Calculated properties

Compound  Space group  System  Theory  Remark  Calculated widest gap near the Fermi level [eV]  Calculated gap between filled and empty levels [eV]
triclinic ordered In0.2Ga0.2Al0.6P  P1, triclinic  neutral V_Ga defect, 40-atom host supercell  mBJ  doubtful: the cells may be in different spin or electronic states, so their differences needn't come from the stated change  1.863  0.000